Simulation summary

Formula  Symmetry  Case  Theory  Remark  Result
KLaO2  R-3m  +1.2% biaxial strain in the (10-10) plane  PET-OMat-S+D3(BJ) (machine-learned potential)  -  energy difference ΔE with respect to the unstrained lattice 2.124 meV per atom; half-trace of the in-plane stress tensor (compression negative) 1.525 GPa
In3GaN4  Pm  +1% biaxial strain in the (001) plane  GFN1-xTB (tight binding)  -  energy difference ΔE with respect to the unstrained lattice 1.411 meV per atom; half-trace of the in-plane stress tensor (compression negative) 1.382 GPa
Na4Mg2SeS3  #42  ε_[010] = +4.5%, uniaxial  PET-OMat-S (machine-learned potential)  -  energy difference ΔE with respect to the unstrained lattice 6.216 meV per atom; uniaxial stress (tension positive) 1.728 GPa
HfZrTi2O8  Pmm2  +4.5% shear strain between [001] and [010]  MACE-MPA-0 (machine-learned potential)  -  energy difference ΔE with respect to the unstrained lattice 2.100 meV per atom; stress in shear 1.302 GPa
In2GaAsSb2  #31  +2.4% [100] uniaxial strain, lateral dimensions fixed  DFT (LDA)  -  energy difference ΔE with respect to the unstrained lattice 4.852 meV per atom; uniaxial stress (tension positive) 2.136 GPa
HfWO5  #6  -1% isotropic strain within the (001) plane  DFT-PBEsol  -  energy difference ΔE with respect to the unstrained lattice 3.110 meV per atom; half-trace of the in-plane stress tensor (compression negative) -3.327 GPa
HfTiZr2O8  P-1  +1.5% biaxial strain in the (001) plane  DFT-PBEsol  -  energy difference ΔE with respect to the unstrained lattice 5.300 meV per atom; half-trace of the in-plane stress tensor (compression negative) 4.901 GPa
3C-SiC  F-43m  +2% biaxial strain in the (001) plane, other dimensions held  Tersoff (force field)  -  energy difference ΔE with respect to the unstrained lattice 13.10 meV per atom; half-trace of the in-plane stress tensor (compression negative) 9.724 GPa
Cu3In2GaSe6  #115  +1% isotropic strain within the (001) plane  SevenNet-0 (machine-learned potential)  -  energy difference ΔE with respect to the unstrained lattice 0.816 meV per atom; half-trace of the in-plane stress tensor (compression negative) 0.535 GPa
α-CsSnI3  -  +2% [001] uniaxial strain, lateral dimensions fixed  DFT-r2SCAN  doubtful  energy difference ΔE with respect to the unstrained lattice 2.260 meV per atom
KBe2BO3F2  #155  ε_[11-20] = +0.8%, uniaxial  DFT-PBEsol  -  energy difference ΔE with respect to the unstrained lattice 0.412 meV per atom; uniaxial stress (tension positive) 1.568 GPa
HfZrVRe3  #186  (0001) biaxial strain, ε_∥ = +3%, ε_⊥ = 0  PET-OMat-S (machine-learned potential)  -  energy difference ΔE with respect to the unstrained lattice 49.33 meV per atom; half-trace of the in-plane stress tensor (compression negative) 14.40 GPa
ordered Hf0.25Ti0.75O2  #65  -1% isotropic strain within the (001) plane  DFT-PBEsol  -  energy difference ΔE with respect to the unstrained lattice 2.811 meV per atom; half-trace of the in-plane stress tensor (compression negative) -3.852 GPa
MnFe2Ni3  #10  (001) biaxial strain, ε_∥ = +3%, ε_⊥ = 0  MACE-MPA-0 (machine-learned potential)  -  energy difference ΔE with respect to the unstrained lattice 23.89 meV per atom; half-trace of the in-plane stress tensor (compression negative) 10.19 GPa
ordered Sn0.125Si0.375Ge0.5  #38  (001) biaxial strain, ε_∥ = -3%, ε_⊥ = 0  DFT-PBE  doubtful  energy difference ΔE with respect to the unstrained lattice 21.93 meV per atom
Ba3Si6N2O12  #147  ε_[1-100] = -2%, uniaxial  DFT-PBEsol  -  energy difference ΔE with respect to the unstrained lattice 2.336 meV per atom; uniaxial stress (tension positive) -2.555 GPa
Sr2HfTiO6  #123  -1% isotropic strain within the (100) plane  CHGNet 0.3.0 (machine-learned potential)  -  energy difference ΔE with respect to the unstrained lattice 2.587 meV per atom; half-trace of the in-plane stress tensor (compression negative) -3.062 GPa
MoSSe  -  atomically thin sheet, in-plane uniaxial ε = +0.5%, ⊥ shortest lattice translation  PET-OMat-S (machine-learned potential)  -  energy difference ΔE with respect to the unstrained lattice 0.205 meV per atom; 2D uniaxial stress σ (positive in tension) 0.469 N/m
ordered MoS0.5Se1.5  -  atomically thin sheet, in-plane uniaxial ε = +2%, ⊥ shortest lattice translation  PET-MAD-S 1.6 (machine-learned potential)  -  energy difference ΔE with respect to the unstrained lattice 3.899 meV per atom; 2D uniaxial stress σ (positive in tension) 1.996 N/m
W2MoCrC4  Pmm2  -1% biaxial strain in the (001) plane  MACE-MPA-0 (machine-learned potential)  -  energy difference ΔE with respect to the unstrained lattice 4.820 meV per atom; half-trace of the in-plane stress tensor (compression negative) -7.861 GPa
ZrPCl  #156  (0001) biaxial strain, ε_∥ = +1.6%, ε_⊥ = 0  DFT (LDA)  -  energy difference ΔE with respect to the unstrained lattice 4.811 meV per atom; half-trace of the in-plane stress tensor (compression negative) 2.120 GPa
SnSi11  #21  -0.75% isotropic strain within the (001) plane  PET-MAD-S 1.6 (machine-learned potential)  -  energy difference ΔE with respect to the unstrained lattice 0.943 meV per atom; half-trace of the in-plane stress tensor (compression negative) -1.216 GPa
monoclinic GaAlO3  #12  [010]–[001] shear strain: +5.4%  DFT-PBEsol  -  energy difference ΔE with respect to the unstrained lattice 5.186 meV per atom; stress in shear 2.971 GPa
Nb2AsP  Pc  +1.5% biaxial strain in the (001) plane  DFT-PBEsol  -  energy difference ΔE with respect to the unstrained lattice 7.125 meV per atom; half-trace of the in-plane stress tensor (compression negative) 4.925 GPa
ordered MgSe0.4Te0.6  #12  [100]–[010] shear strain: +1.12%  DFT-PBE  -  energy difference ΔE with respect to the unstrained lattice 0.314 meV per atom; stress in shear 0.369 GPa
W3Ge2Si4  #8  +1.5% isotropic strain within the (001) plane  PET-OMat-S (machine-learned potential)  -  energy difference ΔE with respect to the unstrained lattice 7.798 meV per atom; half-trace of the in-plane stress tensor (compression negative) 5.702 GPa
ordered In0.5Ga0.5S  -  atomically thin sheet, uniaxially strained by +1% along a shortest lattice vector, transverse dimensions unchanged  CHGNet 0.3.0 (machine-learned potential)  -  energy difference ΔE with respect to the unstrained lattice 0.340 meV per atom; 2D uniaxial stress σ (positive in tension) 0.379 N/m
CdCl2  -  atomically thin sheet, in-plane uniaxial ε = +3%, ⊥ shortest lattice translation  SevenNet-0+D3(BJ) (machine-learned potential)  -  energy difference ΔE with respect to the unstrained lattice 2.878 meV per atom; 2D uniaxial stress σ (positive in tension) 0.700 N/m
BaCdAs2O7  #2  (001) biaxial strain, ε_∥ = +3%, ε_⊥ = 0  CHGNet 0.3.0 (machine-learned potential)  -  energy difference ΔE with respect to the unstrained lattice 7.819 meV per atom; half-trace of the in-plane stress tensor (compression negative) 2.271 GPa
α-GeTe  R3m  -2.4% biaxial strain in the (10-10) plane  DFT-PBE  -  energy difference ΔE with respect to the unstrained lattice 6.423 meV per atom; half-trace of the in-plane stress tensor (compression negative) -0.075 GPa
ordered In0.5Ga0.5Se  -  atomically thin sheet, -0.75% in-plane biaxial strain  optB86b-vdW  -  energy difference ΔE with respect to the unstrained lattice 0.965 meV per atom; average in-plane stress σ_2D (+ tensile, − compressive) -0.596 N/m
Ti3Fe5  #229  (001) biaxial strain, ε_∥ = -3%, ε_⊥ = 0  DFT-PBEsol  doubtful  energy difference ΔE with respect to the unstrained lattice 38.08 meV per atom